{"formula": "near-interfacial In_i defect in an a-Al2O3/a-InGaZn4O7 stack", "case": "1.6 Å into the amorphous InGaZn4O7 from interface 2, bonded to 5 O at charge +3, bonded to 4 O + 1 Zn at charge +1", "xc": "HSE06 hybrid DFT", "remark": "one site in one model; the defect moves or rebonds away from this site; this method missed its lab check", "isotropic In-115 hyperfine coupling of the atom with the most spin (charge state +2) [MHz]": 4727.0}
{"formula": "hexagonal La2O3", "sg": "P-3m1, no. 164", "case": "Bi substituting for La (Bi_La), charge +2, on the O site with 4 La at 2.37 to 2.45 Å", "xc": "r2SCAN meta-GGA", "remark": "such values missed their lab check, which had only other elements", "initial-state La 3d binding-energy shift from the perfect crystal (one atom 2.6 Å from the defect's centre) [eV]": 0.20, "initial-state La 3d binding-energy shift from the perfect crystal (mean over 2 atoms 2.7 Å from the defect's centre) [eV]": 0.20, "initial-state La 3d binding-energy shift from the perfect crystal (one atom 4.2 Å from the defect's centre) [eV]": 0.15, "initial-state La 3d binding-energy shift from the perfect crystal (mean over 2 atoms 4.3 Å from the defect's centre) [eV]": 0.41}
{"formula": "clean rutile TiO2(110)", "case": "ordered monolayer of the phosphonic acid C11H25O3P (R-PO(OH)2 → RPO3H* + H*, R = undecyl, H* on a surface anion), 5.23 molecules per nm², 2 per cell", "xc": "optB88-vdW on rev-vdW-DF2 geometries", "remark": "this kind of calculation missed its lab check; sensitive to the slab's thickness; such changes were mostly too negative; not every molecule is bonded to the surface; protons moved, so the layer isn't quite the equation's product", "change in work function on coating (the step in the vacuum level, with no band bending) [eV]": -1.55}
{"formula": "cubic BAs", "case": "Si-Si pair (Si_B–Si_B), charge 0, atom: Si with 4 As at 2.28 to 2.49 Å and 1 Si at 2.53 Å, part of the defect", "xc": "PBEsol ΔSCF on r2SCAN geometries", "remark": "such values missed their lab check; one k-point can split like atoms by about 0.3 eV; the frozen core may make Si's shifts 10 to 20% too large", "core-level Si 2p binding-energy shift (relative to Si on B's site at charge +1) [eV]": -1.01}
{"formula": "ZB GaAs", "case": "Bi substituting for Ga (Bi_Ga), in its lowest form at each charge", "xc": "HSE06 hybrid DFT", "isotropic principal value of the elastic dipole (positive if it expands the crystal) (charge +1, Fermi level at the valence band top) [eV]": 9.8}
{"formula": "gaseous Ti(NMe2)3(OSiH3)", "case": "name: tris(dimethylamido)(siloxo)titanium", "xc": "ωB97M-V without VV10//ωB97X-D3(BJ)", "remark": "not checked against measurements", "mean static electronic polarizability [Å³]": 26.4}
{"formula": "hydroxylated (010) face of beta-Ga2O3 bearing 5.8 terminal and 5.8 bridging OH groups per square nanometer", "case": "C atom (in C2H6GaO; bonded to 3 H and Ga) of the adsorbed product of the step O-GaMe2* + N2O → O-GaMe(OMe)* + N2 (earlier: GaMe3 binds at O-H and loses Me as CH4), coverage 0.73 per nm²", "xc": "r2SCAN on r2SCAN+rVV10 geometries", "remark": "the product may have lower forms", "Bader charge of C (ground state) [e]": -0.43, "Bader charge of C (with the core hole, counting its charge) [e]": -1.23, "adsorbate's gain of Bader electrons with the core hole (which overstates the charge transfer)": 0.19}
{"formula": "aqueous conversion of [Mn(H3SiO4)2(H2O)4] (octahedral, sextet, ligand bound by 2 O, protonated at O ×6) to [Mn(H3SiO4)2(H2O)2] (tetrahedral, sextet, ligand bound by 2 O, protonated at O ×6)", "case": "balanced by liquid water; ligand, in any protonation state: silicate", "xc": "LC-ωPBE-D3(BJ)/SMD//B3LYP-D4 with no outer waters", "remark": "not checked against measurements", "standard Gibbs energy change at 25 °C [kJ/mol]": 1.9}
{"formula": "alpha-CaF2", "case": "vacant Ca site (Va_Ca), net spin 1 μB at charge -1 and 0 μB at charge -2", "xc": "HSE06 hybrid DFT", "remark": "one vibration describes it poorly; such barriers missed their lab check, and real ones can be far lower", "classical capture barrier from the configuration-coordinate curves (electron capture at charge -1) [eV]": 1.04}
{"formula": "hexagonal CdSe", "case": "interstitial Pt atom (Pt_i)", "xc": "r2SCAN+rVV10 with HSE06 band edges", "remark": "a lower state may be missing; such peaks were too low in GaN", "emission peak if radiative (electron capture at charge +1) [eV]": 0.52}
{"formula": "GaN", "sg": "P63mc", "case": "Se on N's site at the threading screw (c-type) dislocation, Burgers vector [0001], line along [0001], lowest core structure found, one defect per 10.4 Å of line", "xc": "HSE06 on r2SCAN geometries", "remark": "not checked against measurements", "most stable charge state (at the core, Fermi level at mid-gap) [e]": 1, "most stable charge state (in the bulk, Fermi level at mid-gap) [e]": 1, "transition level above the bulk valence band (+1/-1, at the core) [eV]": 2.53}
{"formula": "Si substituting for Se in free-standing monolayer GaSe", "xc": "HSE06 hybrid DFT", "remark": "a charge is only barely stable; such values missed their lab check", "transition level above valence band (+1/0) [eV]": 0.08, "transition level below conduction band (+1/0) [eV]": 2.77, "transition level relative to the vacuum level (+1/0) [eV]": -6.23}
{"formula": "CH3C(CH)NH2/CoSi2(110) with mixed Co/Si termination", "xc": "RPBE//rev-vdW-DF2", "remark": "the same calculation in rev-vdW-DF2 missed its lab check", "formation energy (against CH4(g), NH3(g) and H2(g)) [eV]": 3.40}
{"formula": "(101)-oriented α-cristobalite SiO2 with a single-silanol surface concentration of 4.9 × 10¹⁴ cm⁻²", "case": "O atom (in C3H9O4Si; bonded to O and C; accepting an H bond from O) of the adsorbed product of the step O-SiMe2(OMe)* + O3 → O-SiMe(OMe)(OOOMe)* (earlier: SiMe2(OMe)2 binds at O-H and loses OMe as MeOH), coverage 0.61 per nm²", "xc": "HSE06 ΔSCF on r2SCAN+rVV10 geometries", "remark": "not checked against measurements; the product may have lower forms", "core-level O 1s binding-energy shift (relative to O bonded to O in gaseous O3) [eV]": -1.74}
{"formula": "H:Si(001)-2×1", "case": "reaction CH3(g) + H* → CH4(g) (abstraction by a radical) at a surface Ge atom next to Si, 2.36 nm² cell", "xc": "transition-state theory on RPBE//r2SCAN+rVV10", "remark": "r2SCAN+rVV10 missed its lab check on barriers", "log10 of the rate of crossing the barrier in s⁻¹ (from the gas at 1 Torr, per free site, 400 °C)": 3.6, "log10 of the rate of crossing the barrier in s⁻¹ (from the gas at 1 Torr, per free site, 600 °C)": 3.8, "log10 of the rate of crossing the barrier in s⁻¹ (from the gas at 1 Torr, per free site, 800 °C)": 4.0, "log10 of the rate of crossing the barrier in s⁻¹ (from the gas at 1 Torr, per free site, 1000 °C)": 4.2}
{"formula": "MgO", "sg": "Fm-3m, no. 225", "case": "Na-B pair (Na_Mg–B_Mg), charge -1, spin 1/2, about Cs symmetry, nucleus: O with 5 Mg at 1.96 to 2.05 Å, 2.76 Å from the atom with the most spin", "xc": "HSE06 hybrid DFT", "principal ¹⁷O hyperfine value (smallest in size) [MHz]": -35.6, "principal ¹⁷O hyperfine value (middle in size) [MHz]": -35.6, "principal ¹⁷O hyperfine value (largest in size) [MHz]": -47.6, "core-polarization part of the isotropic ¹⁷O hyperfine coupling [MHz]": 2.43}